First-principles data

monoclinic HfO2 in P2_1/c, Ba–Ta defect pair (Ba_Hf–Ta_Hf), spin state with total moment 0 μB for defect charge +1 and 1 μB for defect charge 0 by DD-r2SCAN + one-dimensional multiphonon theory with HSE06 coupling (remark: one charge is never the lowest (negative U); the host also self-traps holes; from an extrapolated curve; such values missed their lab check badly, and real capture can be far faster) → hole-capture cross section of the 0 charge state at 300 K, direct multiphonon process 4e-17 cm²
decomposition of CHCHCHC* into CCHCHC* and H* over the Mo/Si-terminated (110) facet of MoSi2 in its tetragonal phase by optB88-vdW//rev-vdW-DF2 (remark: the same calculation in rev-vdW-DF2 missed its lab check) → forward barrier Ea,fwd, referenced to the adsorbed reactant 0.85 eV
wurtzite ZnO in P6_3mc, Ag–Na defect pair (Ag_Zn–Na_Zn), minimum-energy configuration at every charge state by DFT-HSE06 (remark: not checked against measurements) → shift of the defect formation energy on -1.5% hydrostatic volume change, q = -1, Fermi level pinned at the valence band maximum 149 meV, shift of the defect formation energy on +1.5% hydrostatic volume change, q = -1, Fermi level pinned at the valence band maximum -155 meV, formation enthalpy change of the defect in charge state -1 with -2% equibiaxial strain in the (001) plane, Fermi energy at the valence-band edge 154 meV, strain-induced shift in formation energy for the lowest-energy defect orientation, uniaxial stress along [100], -1% strain, q = -1, EF = E_VBM 7 meV, strain-induced shift in formation energy for the lowest-energy defect orientation, uniaxial stress along [100], +1% strain, q = -1, EF = E_VBM -60 meV
gaseous CF2ClBr, name: bromochlorodifluoromethane by G0W0@ωB97X-D3(BJ)//ωB97X-D3(BJ) (remark: not checked against measurements) → EB of occupied level 9 (numbered from the HOMO, degenerate levels grouped) 20.4 eV, EB of occupied level 10 (numbered from the HOMO, degenerate levels grouped) 22.8 eV, EB of occupied level 11 (numbered from the HOMO, degenerate levels grouped) 26.0 eV, EB of occupied level 12 (numbered from the HOMO, degenerate levels grouped) 27.9 eV, EB of occupied level 13 (numbered from the HOMO, degenerate levels grouped) 38.8 eV, EB of occupied level 14 (numbered from the HOMO, degenerate levels grouped) 40.8 eV
monoclinic Ga2O3, Ga-site Re, charge +2, spin 1, on the Ga site with 6 O at a mean 2.00 Å, about C1 symmetry, nucleus: Re with 6 O at 1.88 to 2.05 Å, part of the defect and with the most spin by DD-PBE0 on HSE06 geometries (remark: transition-metal guests' couplings missed their lab check; the orbital term is left out, and may be large) → anisotropic ¹⁸⁷Re hyperfine constant b (A∥ = a + 2b) 121 MHz
ferromagnetic Ni(100) slab with one Mg-for-Ni substitution 5.2 Å below the surface by RPBE on rescaled rev-vdW-DF2 geometries (remark: the same calculation in rev-vdW-DF2 missed its lab check on pure metals) → Mg-for-Ni substitutional energy E_subst (reference states: pure solid Mg, pure ferromagnetic solid Ni) -0.14 eV
cubic BAs in F-43m, Ti on B's site, net spin 0 μB at charge +1 and 1 μB at charge 0, in a metastable form at charge 0 by HISS (remark: it has rearranged away from the named sites; this method missed its lab check) → (+1/0) donor level above the valence band 0.78 eV, (+1/0) donor level below the conduction band 1.37 eV
amorphous Ga-Zn-O with Ga:Zn = 1:2, O atom (neighbours Ga at 1.86 Å (which has 4 O), Zn at 2.02 Å (3 O), Zn at 2.03 Å (5 O), Zn at 2.15 Å (4 O); 2.67 Å from the defect) at an O vacancy (charge 0; the missing O was bonded to 1 Ga and 3 Zn; nearest metals Zn at 1.5 Å, Ga at 1.7 Å, Zn at 2.2 Å, Zn at 2.2 Å and Zn at 3.3 Å), 1 eV smearing, energy calibration from the experimental ZnO peak position by r2SCAN with half a core hole (remark: such values missed their lab check; a learned potential made the glass) → E_onset (O K-edge, σ = 0.25 Mb) 531.53 eV, spectral centroid Ec of the oxygen K-edge absorption in the range 528 to 548 eV 538.88 eV, O K-edge NEXAFS peak position (1st of 2) 535.6 eV, O K-edge XAS peak position (peak 2 of 2) 537.8 eV